AM05 run on Sr2Pd3Pt (R-3m) (remark: doubtful: it includes the strain energy of another functional's geometry) finished: energy of mixing from SrPt2 and SrPd2 in the Fd-3m structure = -4.584 meV/atom